Calculations on LiSrAlF6 (space group P-31c) with r2SCAN meta-GGA yield an E_f of -3.9 eV per atom. With r²SCAN+rVV10, we obtain for monoclinic HfSe4 (space group C2/c) (nonmagnetic calculation) an E_f of -0.8 eV per atom. With r2SCAN meta-GGA, we obtain for trigonal Eu2H6Mg (space group P-3m1) an E_f of -0.5 eV per atom. With r2SCAN meta-GGA, we obtain for orthorhombic CuO3Sm (space group Pnma) an E_f of -2.3 eV per atom.